{"formula": "Rb2PdI5", "sg": "Cmmm, #65", "xc": "hybrid DFT (HSE06)", "calculated smallest valence-to-conduction band separation at the same k-point [eV]": 0.68}
{"formula": "KTeO3", "sg": "Ima2, #46", "xc": "hybrid DFT (HSE06)", "calculated smallest valence-to-conduction band separation at the same k-point [eV]": 3.13}
{"formula": "Cs2CdPdF6", "sg": "I4/mmm", "xc": "DFT (r2SCAN)", "calculated smallest valence-to-conduction band separation at the same k-point [eV]": 1.64}
{"formula": "NaBeF3 (sodium trifluoroberyllate)", "sg": "Pbcm, #57", "xc": "hybrid DFT (HSE06)", "calculated smallest valence-to-conduction band separation at the same k-point [eV]": 9.48}
{"formula": "Cd3MnSe4", "sg": "P-43m, #215", "xc": "DFT (r2SCAN)", "calculated smallest valence-to-conduction band separation at the same k-point [eV]": 1.26}
{"formula": "CaNi4O8", "sg": "R-3m", "xc": "r2SCAN+U", "calculated smallest valence-to-conduction band separation at the same k-point [eV]": 0.63}
{"formula": "La2ZnZrO6", "sg": "P21/c, #14", "xc": "hybrid DFT (HSE06)", "calculated smallest valence-to-conduction band separation at the same k-point [eV]": 5.55}
{"formula": "FrCuNpTe3", "sg": "Cmmm, #65", "xc": "hybrid DFT (HSE06)", "calculated smallest valence-to-conduction band separation at the same k-point [eV]": 1.28}
{"formula": "SbB3O6", "sg": "C2, #5", "xc": "hybrid DFT (HSE06)", "calculated smallest valence-to-conduction band separation at the same k-point [eV]": 5.82}
{"formula": "RbAlF4 (rubidium tetrafluoroaluminate)", "sg": "I41/a, #88", "xc": "DFT (PBE)", "calculated smallest valence-to-conduction band separation at the same k-point [eV]": 6.90}
{"formula": "LiVF3", "sg": "R32, #155", "xc": "DFT (r2SCAN)", "calculated smallest valence-to-conduction band separation at the same k-point [eV]": 3.04}
{"formula": "SbSeI (antimony selenide iodide)", "sg": "P3m1, #156", "xc": "hybrid DFT (HSE06)", "calculated smallest valence-to-conduction band separation at the same k-point [eV]": 1.67}